Crystal & Space group & Functional & Remark & Enthalpy of formation [eV atom⁻¹] \\
\hline
Al2CuCGe & P3m1 & GGA-PBEsol & doubtful: it includes the strain energy of another functional's geometry & 0.28 \\
ordered Hf0.4Zr0.6S2 & C2/m & GGA-PBE & - & -1.27 \\